First-principles data

Crystal  Symmetry  Method  Result
Zr2Au6In  C2/m  DFT-r2SCAN  Zr-4d N(EF) per eV per Zr atom 0.66; Au-5d N(EF) per eV per Au atom 0.056; In-5s N(EF) per eV per In atom 0.052; In-5p N(EF) per eV per In atom 0.14
cadmium oxyorthosilicate  P4/nmm  DFT-r2SCAN  mean Bader effective charge QB of Cd 1.32 e; mean Bader effective charge QB of Si 3.30 e; mean Bader effective charge QB of O -1.45 e
Ce3 O6 Rb2  C2/m  r2SCAN+U  calculated energy gap for the semiconducting spin direction 4.48 eV
Mg4CdS5  I-4m2  DFT-r2SCAN  mean atomic volume 23 A^3/atom
Ag4 Ba2 In1 Sn3  P4̄m2  DFT-r2SCAN  N(EF) with SOC 0.46 per eV per atom
Ni3 Pt1 Sn4 Sr2  P4̄m2  DFT-r2SCAN  Sr-4d N(EF) per eV per Sr atom 0.42; Ni-3d N(EF) per eV per Ni atom 0.56; Pt-5d N(EF) per eV per Pt atom 0.35; Sn-5s N(EF) per eV per Sn atom 0.037; Sn-5p N(EF) per eV per Sn atom 0.44
C₁₂H₁₉NNiSi  P1̄  r2SCAN+rVV10  bulk modulus B 11 GPa
lutetium orthoaluminate  P6₃/mmc  r2SCAN + SOC  valence-band spin splitting Δv 0.00 meV; linear spin-splitting coefficient for holes 0.00 eV Å; SOC-induced conduction-band spin splitting 0.00 meV; spin-splitting parameter α of the conduction band 0.00 eV Å
Al2 Hg1 O4  I4̄  DFT-r2SCAN  mean Bader effective charge QB of Hg 1.06 e; mean Bader effective charge QB of Al 2.56 e; mean Bader effective charge QB of O -1.55 e
BaPd3In2  P6/mmm  DFT-r2SCAN  mean atomic volume 22 A^3/atom
Cu1 Li2 S4 U1  P2/m  DFT-r2SCAN  mean atomic volume 18 A^3/atom
Al1 Cr1 Ir2  I4/mmm  DFT-r2SCAN  unsigned quadrupole coupling constant (QCC) of Al 0.504 MHz; maximum aluminum nuclear quadrupole resonance (NQR) frequency 0.145 MHz